Computed values

Crystal, Space group, Case, Theory, Result
CuGaO2, No. 36, "biaxial ε_∥ = +4.5%, (010) plane", rev-vdW-DF2, first-shell O bond distance (max.) 2.292 Å; lattice strain Δd/d_0 of the (010) planes -4.309 %
CdZn2O3, No. 8, +2.25% [100] uniaxial strain, PBE, first-shell O bond distance (max.) 2.234 Å; average transverse strain -0.842 %